First-principles data

DFT-LDA run on hexagonal HfSe2 (P63/mmc, No. 194), at 2 GPa finished: V/N = 22 Å^3/atom
HSE06 hybrid DFT run on tetragonal Ca2F8GeSn (P4mm, No. 99), at 4 GPa finished: calculated smallest direct gap = 4.576 eV
DFT (PBEsol) run on Pt2Mo-type VNi2 (Immm), +3% uniaxial strain along [100] finished: longest V bond length in the first coordination shell = 2.572 Å, mean transverse strain ε_trans = -1.040 %
r2SCAN meta-GGA run on cubic HfMg4O8Si (F-43m, No. 216) finished: Poisson's ratio (Voigt–Reuss–Hill average) = 0.299, longitudinal acoustic velocity (polycrystalline average) = 7.348 km/s, transverse elastic wave velocity in the polycrystal = 3.935 km/s, ΘD (elastic) = 598.0 K